Computed values

At the HISS level, a Si DB with three O nearest neighbours near the Si(001)/SiO₂ interface (model #2) (2.6 Å into the amorphous SiO2 from interface 1, total charge +1, reaction: Si-H + H on an anion → bare Si + H2) (remark: one path at one site in one model; the reactants have a lower arrangement; the same calculation in HSE06 missed its lab check) shows an initial-state energy relative to the isolated neutral dangling bond, gas-phase H₂ and a hole at the Si valence-band maximum of -1.15 eV.